- TiPtHg (P4/nmm, No. 129): HSE06 hybrid DFT (remark: without LO-TO splitting) top optical phonon 266 cm⁻¹
- La<sub>2</sub>CoGa (R3m, No. 160): DFT (PBEsol) (remark: without LO-TO splitting) top optical phonon 212 cm⁻¹
- HfAlC<sub>2</sub> (P4/mmm, No. 123): PET-OMat-S (machine-learned potential) elastic constant C44 106.2 GPa, Poisson's ratio (Hill average) 0.248, longitudinal speed of sound in a polycrystal 6.583 km/s, transverse speed of sound in a polycrystal 3.811 km/s, elastic Debye temperature 558.6 K
- SrGaAs (P3m1, No. 156): DFT (PBEsol) (remark: doubtful: the gap is so narrow that the bands may be inverted) mean electron mass 0.30 electron masses
- SrSi<sub>2</sub> (strontium disilicide) (R-3m, No. 166): DFT (PBEsol) (remark: without LO-TO splitting) top optical phonon 434 cm⁻¹
- HfNb<sub>2</sub>Se<sub>6</sub> (P-31m, No. 162): DFT-LDA lowest optical phonon at the zone centre (negative if imaginary) 90.51 cm⁻¹
- MgCdZn2O4 (I-4m2), +2% biaxial strain in the (001) plane: M06-2X computed smallest direct gap 7.150 eV
- TiS (titanium monosulfide) (P6<sub>3</sub>/mmc, No. 194): PET-OMat-S (machine-learned potential) (remark: without LO-TO splitting) top optical phonon 366 cm⁻¹
- ordered Sc<sub>0.5</sub>In<sub>0.5</sub>N (R-3m, No. 166), at 8 GPa: PET-MAD-S 1.6 (machine-learned potential) volume 11.5 Å³ per atom
- Be2SeTe (I-42d), +0.75% biaxial strain in the (100) plane: OFR2 computed smallest direct gap 2.439 eV
- titanite-type CaAlSiO<sub>4</sub>F: DFT (PBEsol) mean electronic relative permittivity 2.967, long-wavelength refractive index (mean over directions) 1.723
- MgPtPd<sub>2</sub> (P4/mmm, No. 123), +2% biaxial strain in the (001) plane: r2SCAN meta-GGA lattice constant a 4.031 Å, lattice constant c 3.779 Å, density 11.69 g/cm³, mean distance to the nearest neighbour 2.763 Å, shortest distance from Pt to its first shell of neighbours 2.763 Å, longest distance from Pt to its first shell of neighbours 2.850 Å
- La<sub>3</sub>YAs<sub>4</sub> (Cmmm, No. 65): MACE-MPA-0 (machine-learned potential) lowest optical phonon at the zone centre (negative if imaginary) 74.67 cm⁻¹
- Y<sub>3</sub>Si<sub>2</sub>N<sub>3</sub>O<sub>4</sub> (I-4m2, No. 119): DFT (PBEsol) energy of formation -2.39 eV per atom
- CsGeSbBr<sub>6</sub> (P312, No. 149): PBEsol+D3(BJ) mean electron mass 0.64 electron masses
- BeZnTe2 (Pmn21): PET-MAD-S 1.6+D3(BJ) (machine-learned potential) (remark: without LO-TO splitting) top optical phonon 475 cm⁻¹